Calculated properties

| Crystal | System | Theory | Remark | Result |
|---|---|---|---|---|
| free-standing (01-11) film of 6 cation layers cut from hexagonal (P-3m1) La2O3 | indexing cell 3.9 × 3.9 × 6.1 Å, biaxial strain: -2%, adsorbates: none | one-shot HSE06 on r2SCAN+rVV10 orbitals and geometries | this method missed its lab check; the k-mesh can miss a band edge | ionisation energy (from the bulk band edge, mean of both faces) 6.10 eV |
| (111) slab in vacuum with 5 cation layers cleaved from bulk cubic ZrO2 (space group P-43m) | at -3% biaxial strain, bare, held to its symmetry | r2SCAN+rVV10 | the same calculation in HSE06 missed its lab check; keeps its phase only while its symmetry is held; the k-mesh can miss a band edge | ionisation energy (from the bulk band edge, polarization's positive face) 7.32 eV; ionisation energy (from the bulk band edge, polarization's negative face) 7.82 eV |
| a free-standing (011) film of 8 cation layers cut from polar orthorhombic (Pca21) Hf0.5Zr0.5O2 | polar axis c, Hf and Zr in alternate planes, 1×2 cell, with 3 × (F⁻ added on the positive face and O replaced by F on the negative face) per 75 Å² cell | one-shot HSE06 on r2SCAN+rVV10 orbitals and geometries | this method missed its lab check; the k-mesh can miss a band edge | ionisation energy (from the bulk band edge, polarization's positive face) 7.90 eV; ionisation energy (from the bulk band edge, polarization's negative face) 7.91 eV |
| unsupported (112) nanosheet comprising 8 cationic layers of t-HfO2 (P42/nmc) | top and bottom surfaces each with 3 additional O bonded as peroxide per 36 Å² in-plane cell, indices in the 3.6 × 3.6 × 5.2 Å basis | one-shot HSE06 on r2SCAN+rVV10 orbitals and geometries | not checked against measurements; it may have no barrier to the lower form; only metastable; the k-mesh can miss a band edge | ionisation energy (mean of both faces) 8.18 eV; electron affinity (mean of both faces) 3.49 eV; calculated band gap (counting any surface states) 4.70 eV |
| free-standing rutile (P42/mnm) TiO2(100) slab with 6 cation layers | 2×2 cell, with 3 × (O replaced by 2 F) on each face per 54 Å² cell | r2SCAN+rVV10 | not checked against measurements; the k-mesh can miss a band edge | ionisation energy (mean of both faces) 8.68 eV; electron affinity (mean of both faces) 6.11 eV; calculated band gap (counting any surface states) 2.58 eV |
| β-Ga2O3(001) slab in vacuum (6 cation layers, bulk space group C2/m) | 12.2 × 3.0 × 5.8 Å cell setting, 2×1 lateral supercell, uptake of 4 HF per 37 Å² of each surface | r2SCAN+rVV10 | not checked against measurements; some molecules are loosely bound and turn easily; sensitive to the arrangement of H; the k-mesh can miss a band edge | ionisation energy (mean of both faces) 9.32 eV; electron affinity (mean of both faces) 6.24 eV; calculated band gap (counting any surface states) 3.07 eV |
| free-standing rutile (P42/mnm) SnO2(110) slab with 4 cation layers | uncapped, biaxial strain: -2% | r2SCAN+rVV10 | not checked against measurements; the k-mesh can miss a band edge | ionisation energy (mean of both faces) 8.04 eV; electron affinity (mean of both faces) 6.39 eV; calculated band gap (counting any surface states) 1.65 eV |
| a free-standing (100) film of 8 cation layers cut from rock salt (Fm-3m) GaN | bare | r2SCAN+rVV10 | the same calculation in HSE06 missed its lab check; the k-mesh can miss a band edge | ionisation energy (from the bulk band edge, mean of both faces) 4.88 eV |
| free-standing rutile (P42/mnm) GeO2(110) slab with 2 cation layers | clean slab | r2SCAN+rVV10 | not checked against measurements; the k-mesh can miss a band edge | ionisation energy (mean of both faces) 8.46 eV; electron affinity (mean of both faces) 5.93 eV; calculated band gap (counting any surface states) 2.53 eV |
| freestanding AlN thin film with (11-20) orientation and 12 cation layers derived from the wurtzite structure (P63mc) | clean slab | r2SCAN+rVV10 | not checked against measurements; the k-mesh can miss a band edge | ionisation energy (mean of both faces) 6.11 eV; electron affinity (mean of both faces) 2.36 eV; calculated band gap (counting any surface states) 3.75 eV |